Computed values

When Co4AuSn5 [P4/mmm] is calculated with r²SCAN, the ΔEf is 0.26 eV/atom.